{"compound": "monoclinic La₆P₅(131)", "space_group": "C2/m", "system": "top layer La₆P₅, then La₆P₅", "method": "r2SCAN+rVV10", "tensile surface stress averaged over directions [N/m]": 1.0}
{"compound": "triclinic lanthanum disilicate", "space_group": "P1", "system": "Zr_La, site 1a at 0.31 0.0 0.49", "method": "r2SCAN with HSE06 band edges", "remark": "further charges may be stable", "unpaired electrons (charge +1)": 0.00, "unpaired electrons (charge 0)": 1}
{"compound": "trigonal Sr₂CuZnO₂Se₂(101̄0)", "space_group": "P3m1", "system": "top layer ZnO (out of CuZnO₂), then SrSe", "method": "DFT-r2SCAN", "work function [eV]": 4.55}
{"compound": "monoclinic Bi₃InSn₂Se₈", "space_group": "C2/m", "system": "V_Sn, in the growth that favours it most", "method": "r2SCAN+rVV10 with HSE06 band edges", "remark": "further charges may be stable", "formation energy with Fermi level in mid gap [eV]": 1.39}
{"compound": "α-cristobalite germanium dioxide", "system": "Al_Ge", "method": "DFT-HSE06", "remark": "further charges may be stable", "transition level above valence band (0/-1) [eV]": 1.50, "transition level below conduction band (0/-1) [eV]": 3.94}
{"compound": "monoclinic BiCuO₂", "space_group": "P2₁/m", "system": "V_Bi, in the growth that favours it most", "method": "r2SCAN+rVV10 with HSE06 band edges", "remark": "further charges may be stable", "formation energy with Fermi level in mid gap [eV]": 3.36}
{"compound": "Sr2V2O7", "space_group": "C2/m", "system": "La on Sr's site", "method": "DFT-HSE06", "transition level above valence band (+1/0) [eV]": 4.22, "transition level below conduction band (+1/0) [eV]": 0.67}
{"compound": "Hf5Ge3", "space_group": "P63/mcm", "system": "(0001) surface, ending in 2 Hf over Hf3Ge3", "method": "DFT-r2SCAN", "work function [eV]": 3.10}
{"compound": "tetragonal La₅AgZn₄(100)", "space_group": "P4/mmm", "system": "top layer AgZn (out of AgZn₄), then 5 La", "method": "DFT-r2SCAN", "work function [eV]": 3.50}
{"compound": "tetragonal Bi₂OS₂", "space_group": "P4/nmm", "method": "r2SCAN+rVV10", "exfoliation energy [meV/Å²]": 36.9, "exfoliation energy [meV/atom]": 58, "layer ionisation energy [eV]": 5.10, "layer electron affinity [eV]": 3.96}
{"compound": "zircon-type hafnium silicate", "system": "Y_Hf–N_O pair", "method": "DFT-HSE06", "transition level above valence band (0/-1) [eV]": 2.00, "transition level below conduction band (0/-1) [eV]": 5.24, "transition level above valence band (-1/-2) [eV]": 3.12, "transition level below conduction band (-1/-2) [eV]": 4.12}
{"compound": "BaCo3O6", "space_group": "C2/m", "system": "(010) surface, ending in CoO2 over BaCoO2", "method": "r2SCAN+U", "surface energy [J/m²]": 1.28}
{"compound": "Ti3SiN", "space_group": "Cmcm", "system": "(130) surface, ending in Si over Ti", "method": "DFT-r2SCAN", "tensile surface stress averaged over directions [N/m]": 2.3}
{"compound": "monoclinic mercury(II) hydroxide nitrate", "space_group": "P2₁/c", "system": "V_O, site 4e at 0.44 0.2 0.5", "method": "DFT-HSE06", "remark": "further charges may be stable", "transition level above valence band (+2/+1) [eV]": 0.30, "transition level below conduction band (+2/+1) [eV]": 3.49, "transition level above valence band (+1/0) [eV]": 1.38, "transition level below conduction band (+1/0) [eV]": 2.41}
{"compound": "orthorhombic Na₅MnO₄(010)", "space_group": "Pmn2₁", "system": "top layer 2 Na, then Na, from the bulk band edges", "method": "r2SCAN+U", "ionization potential [eV]": 2.64}
{"compound": "cubic calcium fluoride", "system": "Hᵢ–La_Ca pair", "method": "PBE0", "binding energy (positive if they attract) (La_Ca(+1) + H_i(-1) → La_Ca–H_i(0)) [eV]": 1.00}